First-principles data

Compound	Space group	System	Method	Remark	Rigid ΔW_sep per Co atom (doped minus pure crystal) [eV]	Maximum traction under rigid separation (estimated at the r2SCAN peak-traction opening) [GPa]	Relative change in peak traction compared with the pure crystal, estimated at the r2SCAN peak opening [%]
hexagonal Ru	P63/mmc	cleavage fracture on a (0001) plane decorated with Co_Ru substitutional defects, 7.9 Co atoms/nm² (1 per 2 primitive surface cells), charge-neutral supercell, cleaved between atomic layers 2.13 Å apart	RPBE on rescaled r2SCAN geometries	not checked against measurements	-0.28	32.4	-7.3